Computed values

Calculations on Mn2CrWO6 (P1, #1) with r2SCAN+U yield a largest local moment of 4.11 Bohr magnetons, a saturation magnetization of 0.00 T and an energetic preference for ferromagnetism over the lowest-lying alternative ordering of -30 meV per magnetic atom.
With mBJ, we obtain for full-Heusler Fe2TiGe (Fm-3m, #225) a calculated mBJ band gap indirectness (E_dir − Eg) of 0.05 eV.
With r2SCAN, we obtain for Ca2PdCuAs2 (P-6m2, #187) (treated as non-magnetic) a calculated bandgap of 0.0 eV.
With r2SCAN+rVV10, we obtain for Sr2MgO2Cl2 (I4/mmm) a net spin moment of 0.0 μ_B/atom.
With r2SCAN+rVV10, we obtain for HgBO2 (P21/c) a shear modulus of 17 GPa and a Young's modulus of 45 GPa.
With PBE, we obtain for cubic Laves phase HfW2 a formation energy from the elements of -0.2 eV/atom.
Calculations on Tl2LaLuO4 (P2/m, #10) with r2SCAN+rVV10 yield a density ρ of 9.17 g/cm³, an E_compound − E_competing phases of 66 meV per atom and a cohesive energy per atom of 5.71 eV/atom.
With r2SCAN, we obtain for HfRhAs (Pnma, #62) a shear modulus of 86 GPa and a Young's modulus of 224 GPa.
With PBE, we obtain for potassium fluoroborate (I-4, #82) a density ρ of 2.24 g/cm³, an E_compound − E_competing phases of 30 meV per atom and a cohesive energy per atom of 4.95 eV/atom. Experiment gives KBF4 (orthorhombic, Pnma) a density of 2.498 g/cm³.
Calculations on KNb4O5F (P4/mmm, #123) with PBE yield a net spin moment of 0.0 μ_B/atom.
Calculations on Ti5P3 (P63/mcm, #193) with PBE yield a net spin moment of 0.0 μ_B/atom.
Calculations on MnNi3Sb2 (R-3m, #166) with r2SCAN+rVV10 yield a volume per atom of 16 Å^3/atom.
Calculations on AgBa2TaO6 (Fm-3m) with PBE yield a density ρ of 7.47 g/cm³, an E_compound − E_competing phases of 85 meV per atom, a cohesive energy per atom of 5.52 eV/atom and a D(EF) of 0.27 per eV per atom.
With r2SCAN, we obtain for cubic perovskite CsHgF3 a density ρ of 6.72 g/cm³, an E_compound − E_competing phases of -15 meV per atom and a cohesive energy per atom of 2.96 eV/atom.
With r2SCAN+rVV10, we obtain for beta-manganese(II) selenide a density ρ of 4.53 g/cm³ and a cohesive energy per atom of 3.99 eV/atom. In experiments on MnSe (Fm-3m), the density is 5.55 g/cm³ (288 K) and the cohesive energy is 680 kJ/mol (heats of formation).
With r2SCAN, we obtain for EuIn4 (C2/m, #12) a formation energy from the elements of -0.4 eV/atom.